{"compound": "O interstitial near the amorphous HfO2/monolayer WS2 interface", "system": "0.1 Å into the monolayer WS2 from interface 1, bonded to 1 S at charge 0, bonded to 1 H + 1 Hf at charge -2", "method": "HSE06+D3(BJ)", "remark": "one site in one model; a metastable level; this method missed its lab check", "Et − EV (0/-1, ML WS2) [eV]": 1.96, "(0/-1) transition level below the conduction band minimum of monolayer WS2 [eV]": 0.11, "thermodynamic transition level ε(0/-1) relative to the valence band maximum of amorphous HfO2 [eV]": 3.22, "CTL (0/-1) depth below the a-HfO2 CBM [eV]": 2.34}